With r2SCAN+rVV10, we obtain for PdRhBa<sub>6</sub> [No. 12] a ΔH<sub>f</sub> of -0.26 eV per atom. Calculations on a disordered solid solution of CoRhSi [No. 62] with r2SCAN yield a ΔH<sub>f</sub> of -0.51 eV per atom. With r2SCAN+rVV10, we obtain for CoY<sub>2</sub>C [No. 71] a ΔH<sub>f</sub> of -0.29 eV per atom. Calculations on a disordered solid solution of SnTe<sub>1−x</sub>Sb<sub>x</sub> (x = 0.267) [No. 225] with r2SCAN+rVV10 yield a ΔH<sub>f</sub> of -0.19 eV per atom. With r2SCAN+rVV10, we obtain for a disordered solid solution of GaSb<sub>1−x</sub>As<sub>x</sub> (x = 0.756) [No. 216] a ΔH<sub>f</sub> of -0.36 eV per atom. Calculations on C8H8O2 [P21/c] with r2SCAN+rVV10 yield a ΔH<sub>f</sub> of -0.26 eV per atom. With r2SCAN+U, we obtain for a disordered solid solution of NiMn<sub>x</sub>Cu<sub>1−x</sub>F<sub>6</sub> (x = 0.25) [No. 148] a ΔH<sub>f</sub> of -1.91 eV per atom. With r2SCAN, we obtain for a disordered solid solution of (Sc<sub>x</sub>In<sub>1−x</sub>)<sub>2</sub>Ge<sub>2</sub>O<sub>7</sub> (x = 0.35) [No. 12] (remark: The cell didn't keep the structure that is given, since the atoms of one kind of site moved 0.09 Å together, so its values are those of a distorted form) a ΔH<sub>f</sub> of -2.16 eV per atom.